Simulation summary

clean (-111) face of HfO2 in the monoclinic phase, surface Hf atom (bonded to 6 O, and to F of the adsorbate; 1.3 Å below the adsorbate-free surface's top heavy atom; one of 4 alike) beside the adsorbed product of the step WF6 → WF5* + F*, surface coverage 0.76 nm⁻² | PBEsol ΔSCF on r2SCAN+rVV10 geometries (remark: its lab check passed, but had no case like this; its calibration, in a metal, may not carry over; the product may have lower forms; less sure for a transition metal in a compound) | core-level Hf 4f7/2 binding energy (from the vacuum level of the adsorbate-free surface, calibrated to one measured line) 21.41 eV